Simulation summary

SnSi5N8 (F-43m, No. 216) | r²SCAN | hole mass (harmonic mean over directions) 0.868 m_e | energy of mixing from Si3N4 and Sn3N4 in the Fd-3m structure 90.86 meV/atom
Rb2CuAgHfTe4 (C222, No. 21) | TASK | hole mass (harmonic mean over directions) 0.951 m_e
SrPtTeO6 (P312) | HSE06 (remark: doubtful) | hole mass (harmonic mean over directions) 3.421 m_e
HfZrSi2O8 (I-4, No. 82) | r²SCAN | hole mass (harmonic mean over directions) 1.488 m_e
TiCr2MnO8 (Cm, No. 8) | HSE06 | hole mass (harmonic mean over directions) 4.194 m_e | largest spin moment on one atom 2.628 μB | energy of mixing from Cr3MnO8 and Ti3MnO8 in the Cm structure -0.444 meV/atom
Rb2KAt3 (P-3m1, No. 164) | BEEF-vdW | hole mass (harmonic mean over directions) 1.013 m_e
chalcopyrite CuAlSe2 (I-42d) | PBEsol | hole mass (harmonic mean over directions) 0.320 m_e | shear modulus (Hill average) 29.48 GPa | Young's modulus (Hill average) 77.99 GPa | elastic constant C11 97.94 GPa | elastic constant C12 59.73 GPa | elastic constant C13 61.65 GPa
KCa2BiO5 (Immm, No. 71) | PBEsol (remark: doubtful) | hole mass (harmonic mean over directions) 2.158 m_e